When Al5InP6 in C222 is calculated with PET-MAD-S 1.6+D3(BJ) (machine-learned potential) (remark: without LO-TO splitting), the maximum zone-center phonon frequency (no LO-TO splitting) is 448 cm^-1.

When AlN (aluminium nitride) in Fm-3m (-1.5% uniaxial strain along [001]) is calculated with CHGNet 0.3.0+D3(BJ) (machine-learned potential), the strain energy is 2.142 meV per atom and the uniaxial stress (+ tensile, − compressive) is -5.554 GPa.

We ran HSE06 on KYSrSe3 in Cmcm (on the lattice of SrYAgSe3) and found that its calculated direct gap Eg,dir is 2.246 eV.

When pyrite-type SiN2 (+2.4% uniaxial strain along [001]) is calculated with GFN1-xTB (tight binding), the strain energy is 8.484 meV per atom and the uniaxial stress (+ tensile, − compressive) is 14.26 GPa.

We ran PET-OMat-S (machine-learned potential) on Bi2Zn4CsAs in P4/mmm (remark: doubtful: the cell is unstable against strain in DFT) and found that its elastic constant C44 is 14.83 GPa, its polycrystalline Poisson's ratio ν (Hill average) is 0.264, its longitudinal acoustic velocity (polycrystalline average) is 2.591 km s⁻¹, its transverse acoustic velocity vT in polycrystalline form is 1.467 km s⁻¹ and its θD^el is 158.3 K.

We ran r²SCAN on ZnCdMg4S6 in P2/m (at 4 GPa) and found that its effective mass of electrons is 0.33 m0.

We ran SevenNet-0 (machine-learned potential) on Ga6PAs5 in C2 (+2% uniaxial strain along [100]) and found that its strain energy is 1.993 meV per atom and its uniaxial stress (+ tensile, − compressive) is 1.384 GPa.

We ran DD-RSH-CAM on BiSr2CsO5 in Immm (on the lattice of RbSr2BiO5) and found that its calculated energy gap is 4.23 eV.

When La2PbSe3 in P-3m1 is calculated with SevenNet-0 (machine-learned potential), the elastic constant C44 is 16.33 GPa, the polycrystalline Poisson's ratio ν (Hill average) is 0.399, the longitudinal acoustic velocity (polycrystalline average) is 3.099 km s⁻¹, the transverse acoustic velocity vT in polycrystalline form is 1.272 km s⁻¹ and the θD^el is 138.1 K.

We ran PBEsol+SOC on Fe2InSi in P4/mmm and found that its near-Fermi-level density of states (DOS, window half-width ≈ 0.2 eV) is 0.999 states/eV per atom, its maximum local spin moment is 0.755 Bohr magnetons and its largest single-atom μ_orb (magnitude) is 0.025 Bohr magnetons.

When Ni4Co3Pt3 in P3m1 is calculated with MACE-MPA-0 (machine-learned potential), the GH is 66.38 GPa, the E_VRH is 180.7 GPa, the elastic constant C11 is 370.6 GPa, the elastic constant C12 is 178.3 GPa, the elastic constant C13 is 137.7 GPa and the elastic constant C33 is 315.4 GPa.

We ran MS2 on Mg6Pt2Ag in P-3m1 and found that its near-Fermi-level density of states (DOS, window half-width ≈ 0.2 eV) is 0.354 states/eV per atom.